DFT results

Task: estimate the GGA-PBEsol result for tetragonal RbRu₄O₈ (I4/m, no. 87) (ε_biax = +3.6% in the (001) plane, all other strains zero).
Answer: avg. NN distance rNN 2.066 Å, minimum first-shell coordination distance d_min of Ru 1.955 Å and largest Ru–ligand distance in the first coordination shell 2.049 Å

In the lab, NiAl (Pm-3m) shows a formation enthalpy of -118 kJ/mol.
Q: What does GGA-PBE give for orthorhombic NiAl (Amm2, no. 38) (relaxed from orthorhombic Amm2)?
A: The E_form is -0.47 eV atom⁻¹.

Q: What does HSE06@PBE give for tetragonal In₂GaAlP₄ (P4̄m2, no. 115)?
A: The computed smallest valence-to-conduction band gap at the same k-point is 2.054 eV.

As measured, Al2O3 (R-3c) at ambient pressure has an electronic permittivity of 3.1 (single crystal, 300 K).
Task: estimate the GGA-PBEsol result for α-Al₂O₃ (R3̄c, no. 167) (under 6 GPa).
Answer: lowest Γ-point phonon frequency excluding acoustic modes (imaginary reported as negative) 312.6 1/cm and average high-frequency dielectric constant 3.239